a-InGaZnO<sub>4</sub> obtained at a quenching rate of 270 K ps⁻¹, O atom (bonded to 2 Ga and 2 Zn; 3.54 Å from the defect) at an O vacancy with one H 3.0 Å away (charge -1; as H on metal; the missing O was bonded to 1 In, 1 Ga and 1 Zn; the metals nearest to the vacant site are Zn at 1.6 Å, In at 2.0 Å, Ga at 2.5 Å, Zn at 3.1 Å and Zn at 3.5 Å) / LAK on r²SCAN geometries (remark: such values missed their lab check; a learned potential made the glass; it may ionize in a larger cell; metals trap two of the electrons, and in HSE06 such forms are almost never as stable as charge +1; includes a lasting rearrangement of the glass) / quadrupole coupling C_Q of ¹⁷O -2.34 MHz
anatase TiO2 with 1 Er for Ti and 1 Ta for Ti in 16 formula units, lowest arrangement found, stress-free, space group P1, the ideal anatase cell's axes a ≤ b / r²SCAN+rVV10 (remark: this method missed its lab check; the cell is polar, so this may be a frozen ferroelectric's response) / soft-mode frequency along a 233 cm-1 / soft-mode frequency along b 233 cm-1 / soft-mode frequency along c 317 cm-1 / soft-mode share of the ionic permittivity along a 0.31 / soft-mode share of the ionic permittivity along b 0.25 / soft-mode share of the ionic permittivity along c 0.24
hexagonal La2O3 (space group P-3m1), Sn on La's site, net spin 0 μB at charge +1 and 1 μB at charge 0, in a metastable form at charge 0 / DD-r²SCAN (remark: one charge is never the lowest (negative U)) / mass-weighted displacement ΔQ between the charge states (+1/0) 7.43 amu^½ Å / largest displacement of an atom between the charge states (+1/0) 0.72 Å
4H-silicon carbide, Sc<sub>Si</sub>–Al<sub>Si</sub> center, in its lowest form at each charge / DD-r²SCAN (remark: the pair may not be bound; not checked against measurements) / lowest principal value of the elastic dipole (positive if it expands the crystal) (charge -2, Fermi level at the valence band top) 19.0 eV / middle principal value of the elastic dipole (positive if it expands the crystal) (charge -2, Fermi level at the valence band top) 20.3 eV / highest principal value of the elastic dipole (positive if it expands the crystal) (charge -2, Fermi level at the valence band top) 22.0 eV
the reaction CH2C(C)CH* → CH2CC* + CH* on Al-terminated RuAl(100) precovered with 1.9 tmm per nm², 1.07 nm² cell, tmm: trimethylenemethane / RPBE//rev-vdW-DF2 (remark: not checked against measurements) / reaction energy (each species adsorbed separately) 0.28 eV
defect complex of N_O and H near the interface of amorphous Al<sub>2</sub>O<sub>3</sub> on amorphous In<sub>3</sub>GaZn<sub>2</sub>O<sub>8</sub>, 6.9 Å into the amorphous In3GaZn2O8 from interface 1 / r2SCAN (remark: one site in one model; its depth differs with its charge; this method missed its lab check) / O-H bond length (charge state +6) 0.981 Å / harmonic O-H stretch wavenumber (charge state +6) 3443 cm-1 / anharmonic O-H stretch wavenumber (charge state +6) 3178 cm-1 / harmonic O-D stretch wavenumber (charge state +6) 2506 cm-1 / anharmonic O-D stretch wavenumber (charge state +6) 2367 cm-1
bixbyite indium oxide (space group No. 206), O<sub>i</sub>–H<sub>i</sub> center, net spin 1 μB at charge 0 and 0 μB at charge -1 / r2SCAN (remark: one charge is never the lowest (negative U); from an extrapolated curve; such values missed their lab check) / relaxation energy (charge 0, from the geometry of charge -1) 0.81 eV / Huang Rhys factor (charge 0, from the geometry of charge -1) 30
third reaction intermediate for H<sub>3</sub>PO<sub>4</sub>-induced rupture of the Hf-O bond in a Hf(OH)<sub>3</sub>-OHf(OH)<sub>3</sub> cluster representing HfO<sub>2</sub>, in aqueous solution, no further explicit waters, etchant at 1 mol/L, a path on which the metal first binds the new group; at this point: with the bond whole and a new group other than water on the metal / ωB97M-V/SMD//B3LYP-D4 / Hf-O Wiberg bond order (bond to the leaving group) 0.33 / intrinsic atomic orbital charge on the central Hf 1.81 e / intrinsic atomic orbital charge on the leaving O -0.80 e
lanthanum and tungsten co-doped Hf<sub>0.5</sub>Zr<sub>0.5</sub>O<sub>2</sub>, antipolar orthorhombic phase (Pbca), at 12.5% and 6.25% of cation sites, respectively, stress-free, one quasi-random Hf13Zr13La4W2O64 cell / r2SCAN (remark: not checked against measurements) / energy relative to the polar Pca21 phase 8.0 meV per formula unit
bare W(110), O atom (bonded to O, and to W of the surface) of intact adsorbed O2, coverage 0.88 per nm² / RPBE ΔSCF on r²SCAN+rVV10 geometries (remark: not checked against measurements; at best metastable, as a reacted form is lower) / core-level O 1s binding-energy shift (relative to O bonded to 2 H in gaseous H2O, after adding the adsorbate-free surface's work function) -2.67 eV
antipolar orthorhombic (Pbca) ZrO2 with Al on 12.5% of the cation sites and compensating vacancies on 3.12% of the O sites, with the dopants filling adjacent cation planes in turn, normal to the polar phase's b axis, stress-free, Zr28Al4O62 cell / r²SCAN+rVV10 / effective coordination number of Al 5.1 / mean bond length of Al 1.898 Å / effective coordination number of Zr 6.6 / mean bond length of Zr 2.139 Å / effective coordination number of O 3.2 / mean bond length of O 2.099 Å
the gas-phase dissociative electron attachment e⁻ + Zr(GeH3)(NMe2)3 → Zr(NMe2)3⁻ + GeH3 / r²SCAN-D4//ωB97X-D3(BJ) (remark: not checked against measurements) / thermochemical threshold energy at 0 K 2.73 eV
inward O diffusion step at the Ti<sub>5</sub>Si<sub>3</sub>(0001) surface terminated by Si and Ti, the most weakly bound atom of an adsorbed layer of 4.2 O atoms/nm² (2 per cell), with the others left on the surface, from its most stable site on the surface to that up to 2.15 Å deep / rev-vdW-DF2 + harmonic transition-state theory (remark: not checked against measurements; the saddle leads to a state with another adatom moved) / log10 of the rate constant in s⁻¹ (200 °C) 0.1 / log10 of the rate constant in s⁻¹ (300 °C) 2.3 / log10 of the rate constant in s⁻¹ (400 °C) 3.9
monoclinic hafnium oxide (space group No. 14), V<sub>O</sub>–W<sub>Hf</sub> center, charge +2, spin 1, on the O site with 3 Hf at a mean 2.08 Å, about C1 symmetry, nucleus: O with 1 W at 2.02 Å and 3 Hf at 2.17 to 2.39 Å, 2.02 Å from the atom with the most spin / DD-PBE0 on HSE06 geometries / isotropic ¹⁷O hyperfine coupling a -1.29 MHz / axial ¹⁷O hyperfine coupling b (A∥ = a + 2b) -3.69 MHz / quadrupole coupling eQVzz/h of ¹⁷O -2.30 MHz / net spin on the atom (in its Voronoi cell) 0.092 electrons
dissociation of adsorbed AlH(CH<sub>3</sub>)<sub>2</sub> into adsorbed AlH(CH<sub>3</sub>) and CH<sub>3</sub> on mixed Al/Rh-terminated RhAl(110) precovered with 15.8 aluminum atoms per nm², 1.01 nm² cell / rev-vdW-DF2 (remark: this method missed its lab check on clean surfaces' barriers; the surface itself rearranges; the clean surface's value is doubtful) / energy of the transition state less that on the clean surface, both relative to the gas 0.72 eV
PtAl<sub>2</sub> (platinum dialuminide) (space group No. 225), tungsten diffusion via vacancies, on Al's site, paired with a vacancy of Al / PBEsol on r²SCAN geometries (remark: not checked against measurements) / solute-vacancy binding energy (positive if they attract) 0.02 eV
Pca2₁ ZrO<sub>2</sub> with 6.25% Sn on the cation sites, (001) film at +2% biaxial strain, one quasi-random Zr30Sn2O64 cell, uniform polarization reversal with the polar and spacer layers swapping roles / r²SCAN+rVV10 (remark: this method missed its lab check; the path passes a structure below both polar states; real films switch at far lower fields) / intrinsic coercive field from the path's steepest slope (forward) 23.1 MV/cm / intrinsic coercive field from the path's steepest slope (backward) 22.4 MV/cm
α-cristobalite SiO<sub>2</sub>(101) slab with single (Q3) silanols at a coverage of 4.9 nm⁻², C atom (bonded to 3 H and C; 1.4 Å above the adsorbate-free surface's top heavy atom) of intact adsorbed AlEt2Cl, coverage 0.61 per nm² / r²SCAN ΔSCF on r²SCAN+rVV10 geometries (remark: its lab check passed, but had no case like this) / core-level C 1s binding energy (from the vacuum level of the adsorbate-free surface, calibrated to one measured line) 289.89 eV
orthorhombic Hf<sub>0.5</sub>Zr<sub>0.5</sub>O<sub>2</sub> film between (001)-oriented tungsten electrodes, with 6.0 extra oxygen atoms per square nanometer, O atom (bonded to 1 Al at 1.84 Å, 2 Zr at 2.12 to 2.29 Å and 1 W at 2.31 Å; bonded to the added Al; 1.4 Å outside the electrode's outer plane that the polarization points towards) at Al on W's site (0.6 Å outside the electrode's outer plane that the polarization points towards) in a stack / LAK ΔSCF on r²SCAN geometries (remark: atoms' shifts narrowly missed their lab check; one small model of the interface; the stack has a lower, rebuilt form; the shift's zero is unsure by a few tenths of an eV) / core-level O 1s binding-energy shift (relative to the mean line 3 to 5.5 Å from the metal in the orthorhombic Hf0.5Zr0.5O2 without the defect) -0.07 eV
wet-etch step in which aqueous OH⁻ breaks the Si-N bond of the SiCN cluster model SiF<sub>3</sub>-NHCH<sub>3</sub>, 3 further explicit waters, etchant at 1 mol/L, an alternative to the lowest path found, associative path / r²SCAN-D4/SMD//B3LYP-D4 (remark: this method missed its lab check; ωB97M-V's Si-N barriers are far below those from measured etch rates) / Gibbs energy barrier at 25 °C (largest rise from the reactants or any minimum reached first) 35.4 kJ/mol
a-Ga<sub>2</sub>O<sub>3</sub>, O atom (bonded to 3 Ga; 3.12 Å from the defect) (the higher in shift of 2 such) at an O vacancy (charge +2; the missing O was bonded to 3 Ga; nearest metals Ga at 1.7 Å, Ga at 2.0 Å, Ga at 2.8 Å, Ga at 3.3 Å and Ga at 3.3 Å) / r2SCAN (remark: not checked against measurements; a learned potential made the glass; includes a lasting rearrangement of the glass; without the cell's charged background, about 0.2 eV higher per unit of positive charge; with the core hole its sign may differ) / initial-state O 1s binding-energy shift (relative to its element's mean in the defect-free film) 0.34 eV / initial-state O 1s binding-energy shift (relative to the same atom without the defect) 0.16 eV
unpassivated TiN(100) surface, etch step O3(g) → O (on 1 Ti) + O2 (on 2 Ti) (O3 breaking its O-O bond), 1.16 nm² cell / r²SCAN+rVV10 (remark: not checked against measurements) / adsorption energy before reaction (negative if bound) -4.97 eV / reaction energy (from the separated reactants to the product) -8.03 eV
C (space group P63/mmc), graphitic structure, in shear on (10-10) along [-12-10], other stresses relaxed / rev-vdW-DF2 (remark: past the first instability in r2SCAN+rVV10) / true shear stress (at 21% shear strain) 83.9 GPa / true shear stress (at 22.8% shear strain) 89.7 GPa / true shear stress (at 24.5% shear strain) 95.0 GPa / true shear stress (at 28% shear strain) 104.1 GPa / true shear stress (at 31.5% shear strain) 107.7 GPa / true shear stress (at 35% shear strain) 106.5 GPa
gaseous RuO2, name: ruthenium dioxide / B2GP-PLYP-D3(BJ)//ωB97X-D3(BJ) (remark: not checked against measurements; this method's vertical and adiabatic electronic energies are in an impossible order, so at least one is poor) / adiabatic ionization energy 10.09 eV